Calculated properties

a-In-Zn-O (cation ratio In:Zn = 1:1), O atom (bonded to 4 In; 3.81 Å from the defect) at an O vacancy holding one H (charge +1; as H on metal; the missing O was bonded to 3 In and 1 Zn; nearest metals Zn at 2.0 Å, In at 2.2 Å, In at 2.2 Å, In at 2.7 Å and Zn at 3.3 Å)
functional: HSE06 on r2SCAN geometries
remark: such values missed their lab check; a learned potential made the glass
nuclear quadrupole coupling constant C_Q of ¹⁷O: -1.74 MHz

amorphous In-Ga-Zn oxide (In:Ga:Zn = 4:1:1), O atom (bonded to 3 In; 3.29 Å from the defect) at interstitial H (charge -1; as a hydroxyl; nearest metals Zn at 2.3 Å, In at 2.5 Å, In at 2.6 Å, In at 2.6 Å and In at 2.8 Å)
functional: HSE06 on r2SCAN geometries
remark: such values missed their lab check; a learned potential made the glass; it may ionize in a larger cell; metals trap two of the electrons, and in HSE06 such forms are almost never as stable as charge +1
nuclear quadrupole coupling constant C_Q of ¹⁷O: 4.77 MHz

amorphous InGaZnO4 quenched at 3 K/ps, O atom (bonded to 3 Ga; 2.98 Å from the defect) at interstitial H (charge -1; as H on metal; nearest metals Ga at 1.6 Å, Zn at 2.0 Å, Zn at 2.4 Å, Ga at 3.1 Å and Zn at 3.1 Å)
functional: DFT (r2SCAN)
remark: such values missed their lab check; a learned potential made the glass; usually not the lowest form at this charge
nuclear quadrupole coupling constant C_Q of ¹⁷O: 5.39 MHz
electric-field-gradient (EFG) asymmetry η: 0.58

amorphous In-Ga-Zn oxide (In:Ga:Zn = 4:2:3), O atom (bonded to 2 In, 1 Ga and 1 Zn at 1.93 to 2.26 Å), defect-free, quenched sample 2
functional: LAK on r2SCAN geometries
remark: such values missed their lab check; a learned potential made the glass
nuclear quadrupole coupling constant C_Q of ¹⁷O: 2.69 MHz

a-In–Ga–Zn–O with cation ratio In:Ga:Zn = 1:3:2, O atom (bonded to 2 Ga and 2 Zn; 3.48 Å from the defect) at interstitial H (charge +1; as a hydroxyl; nearest metals Ga at 2.4 Å, Zn at 2.6 Å, In at 2.6 Å, Ga at 2.7 Å and Zn at 2.9 Å)
functional: LAK on r2SCAN geometries
remark: such values missed their lab check; a learned potential made the glass; the sign means little, as η is near 1
nuclear quadrupole coupling constant C_Q of ¹⁷O: 1.90 MHz

amorphous In-Ga-Zn oxide (In:Ga:Zn = 1:1:4), O atom (bonded to 1 In and 3 Zn; 2.67 Å from the defect) (the higher in coupling of 2 such) at an O vacancy holding one H (charge -1; as H on metal; the missing O was bonded to 4 Zn; nearest metals Zn at 1.5 Å, Zn at 1.7 Å, In at 2.1 Å, Zn at 2.7 Å and Zn at 3.3 Å)
functional: HSE06 on r2SCAN geometries
remark: such values missed their lab check; a learned potential made the glass; it may ionize in a larger cell; metals trap two of the electrons, and in HSE06 such forms are almost never as stable as charge +1
nuclear quadrupole coupling constant C_Q of ¹⁷O: 2.73 MHz

amorphous In-Zn oxide (In:Zn = 5:1), O atom (bonded to 4 In; 3.90 Å from the defect) at an O vacancy (charge +2; the missing O was bonded to 4 In; nearest metals In at 2.1 Å, In at 2.2 Å, In at 2.3 Å, In at 2.3 Å and In at 3.4 Å)
functional: DFT (r2SCAN)
remark: such values missed their lab check; a learned potential made the glass; includes a lasting rearrangement of the glass
nuclear quadrupole coupling constant C_Q of ¹⁷O: -1.30 MHz
electric-field-gradient (EFG) asymmetry η: 0.67

amorphous In-Ga-Zn oxide (In:Ga:Zn = 1:3:6), O atom (bonded to 1 Ga and 3 Zn; 2.99 Å from the defect) at an O vacancy holding one H (charge +1; as H on metal; the missing O was bonded to 2 Ga and 2 Zn; nearest metals Ga at 1.8 Å, Ga at 2.3 Å, Zn at 2.3 Å, Zn at 2.5 Å and Zn at 3.2 Å)
functional: LAK on r2SCAN geometries
remark: such values missed their lab check; a learned potential made the glass
nuclear quadrupole coupling constant C_Q of ¹⁷O: -2.24 MHz

a-In–Ga–Zn–O with cation ratio In:Ga:Zn = 1:1:2, O atom (bonded to 3 Zn; to 4 Zn without the defect; 1.63 Å from the defect) at interstitial H (charge -1; as a hydroxyl; nearest metals Zn at 2.5 Å, Zn at 2.5 Å, Zn at 2.6 Å, Ga at 2.7 Å and In at 2.8 Å)
functional: HSE06 on r2SCAN geometries
remark: such values missed their lab check; a learned potential made the glass; metals trap two of the electrons, and in HSE06 such forms are almost never as stable as charge +1; includes a lasting rearrangement of the glass
nuclear quadrupole coupling constant C_Q of ¹⁷O: -2.89 MHz

amorphous In-Ga-Zn oxide (In:Ga:Zn = 1:2:1), O atom (bonded to 1 In and 2 Ga at 1.85 to 2.20 Å), defect-free, quenched sample 4
functional: DFT (r2SCAN)
remark: such values missed their lab check; a learned potential made the glass; the sign means little, as η is near 1
nuclear quadrupole coupling constant C_Q of ¹⁷O: 3.31 MHz
electric-field-gradient (EFG) asymmetry η: 0.98

a-In–Ga–Zn–O with cation ratio In:Ga:Zn = 1:4:1, O atom (bonded to 1 In and 2 Ga; 3.94 Å from the defect) at an O vacancy (charge +2; the missing O was bonded to 2 In and 1 Ga; nearest metals Ga at 2.2 Å, In at 2.5 Å, In at 2.6 Å, Ga at 3.1 Å and In at 3.4 Å)
functional: LAK on r2SCAN geometries
remark: such values missed their lab check; a learned potential made the glass
nuclear quadrupole coupling constant C_Q of ¹⁷O: 4.67 MHz

amorphous Ga2O3 (a-Ga2O3), O atom (bonded to 3 Ga; 3.40 Å from the defect) at interstitial H (charge -1; as H on metal; nearest metals Ga at 1.5 Å, Ga at 2.9 Å, Ga at 2.9 Å, Ga at 3.0 Å and Ga at 3.3 Å)
functional: LAK on r2SCAN geometries
remark: such values missed their lab check; a learned potential made the glass; usually not the lowest form at this charge
nuclear quadrupole coupling constant C_Q of ¹⁷O: 5.52 MHz